Computed values

* low-cristobalite SiO2(101) (single-silanol coverage: 4.9 nm⁻²), band of the bend of OH bonded to Si (the highest in wavenumber of 3 such; one mode per cell) at the reacting site before the step Hf-O-H* + TiCl4 → Hf-O-TiCl3* + HCl (earlier: HfCl4 binds at O-H and loses Cl as HCl, then H2O replaces the grafted group's Cl with OH, releasing HCl (three times)), slab model with a cell area of 1.6 nm²: DFT-PBEsol (remark: such values missed their lab check in r2SCAN+rVV10) harmonic wavenumber 1108 cm-1
* amorphous InGaZnO4 with 6.9 OH per nm², band of the bend of OH bonded to In and Zr (the higher in wavenumber of 2 such; one mode per cell) at the reacting site before the step O-ZrCl3* + H2O → O-ZrCl2(OH)* + HCl (earlier: ZrCl4 binds at O-H and loses Cl as HCl), 1.2 nm² cell: DFT-PBEsol (remark: such values missed their lab check in r2SCAN+rVV10; one small patch, and a learned potential made the glass; other bonds also changed, which the equation doesn't show) harmonic wavenumber 1256 cm-1
* GaN, pair made of a S dopant on a N site and a vacant N site (SN–VN), charge +1, C1 symmetry, local vibrational mode: the 3rd highest of 3, in a phonon gap: HSE06 at r²SCAN's lattice (remark: its lab check passed, but had no case like this) harmonic wavenumber 362 cm-1
* β-Si3N4(0001) with 6.0 NH2 and 6.0 NH per nm², band of the symmetric C-H stretch of CH2 bonded to C and Ru (2 modes per cell) at the reacting site after the step Ru(dmbd)(CO)3 → Ru(dmbd)(CO)2* + CO (dmbd = 2,3-dimethylbutadiene), 1.5 nm² cell: r²SCAN+rVV10 (remark: such values missed their lab check in r2SCAN+rVV10; the product may have lower forms) harmonic wavenumber (intensity-weighted mean) 3081 cm-1, anharmonic wavenumber (Morse estimate) 2951 cm-1, harmonic wavenumber with D in place of H 2238 cm-1
* cubic In2O3, pair made of a Ti dopant on an In site and interstitial O (Ti_{In}–O_{i}), charge -1, C1 symmetry, local vibrational mode: the highest of 4: PBEsol at r²SCAN's lattice (remark: its lab check passed, but had no case like this) harmonic wavenumber 786 cm-1
* H–Si(100)(2×1) with one Si–H bond per dimer atom, band of the skeletal bend at C bonded to three C and Ru (the higher in wavenumber of 2 such; 2 modes per cell) at the reacting site after the step Si-H* + Ru(EtCp)(dmpd) → Si-Ru(EtCp)* + Hdmpd (dmpd = 2,4-dimethylpentadienyl), slab model with a cell area of 1.2 nm²: r²SCAN+rVV10 (remark: the product may have lower forms) harmonic wavenumber (intensity-weighted mean) 625 cm-1, harmonic wavenumber with D in place of H 553 cm-1
* ferroelectric orthorhombic HfO2, pair made of a Zr dopant on a Hf site and a H interstitial (Zr_{Hf}–H_{i}), charge -1, C1 symmetry, local vibrational mode: the highest of 3: DFT-r2SCAN harmonic wavenumber 1570 cm-1, harmonic wavenumber (D in place of the defect's H) 1121 cm-1
* pristine Mo(110) slab, gain peak (mostly the twist of CH2 bonded to two Mo and N) in the infrared difference spectrum (after less before, reacting groups only, field normal to the surface, 20 cm-1 line width) of the step NMe2* → MeN=CH2* + H* (earlier: NMe2 is adsorbed alone), slab model with a cell area of 1.1 nm²: r²SCAN+rVV10 (remark: such values missed their lab check in r2SCAN+rVV10; the product may have lower forms) harmonic wavenumber 1045 cm-1
* Cu2O (Pn-3m, No. 224), pair made of a N dopant on an O site and a vacant O site (NO–VO), charge -1, Cs but nearly C3v symmetry, local vibrational mode: the 2nd highest of 3: PBEsol at r²SCAN's lattice (remark: its lab check passed, but had no case like this; the structure may be metastable in r2SCAN) harmonic wavenumber 688 cm-1
* pristine Rh(111) slab, band of the antisymmetric Rh-C stretch of C bonded to O and three Rh (mixed with the skeletal bend at C bonded to O and three Rh; skeletal bend at Rh bonded to C and 9 Rh; 2 modes per cell) at the reacting site after the step CoCp(CO)2 → Co(C5H5)(CO)* + CO*, slab model with a cell area of 1.0 nm²: r²SCAN+rVV10 (remark: such values missed their lab check in r2SCAN+rVV10; the product may have lower forms) harmonic wavenumber (intensity-weighted mean) 317 cm-1, harmonic wavenumber with D in place of H 317 cm-1
* zinc-blende AlAs (F-43m), O on As's site next to Si on Al's site, charge 0, C3v symmetry, local vibrational mode: the highest of 8, 2-fold degenerate: PBEsol at r²SCAN's lattice harmonic wavenumber (64-site cell, one k-point) 503 cm-1
* zinc-blende ZnS(110), with one H2S for each top Zn, a third of them split into SH and H, band of the S-H stretch of weakly hydrogen-bonded SH2 bonded to Zn (the higher in wavenumber of 2 such; one mode per cell) at the reacting site after the step S-H* + MoO2Cl2 → S-MoO2Cl* + HCl, 1.2 nm² cell: rev-vdW-DF2 (remark: the product may have lower forms) harmonic wavenumber 2381 cm-1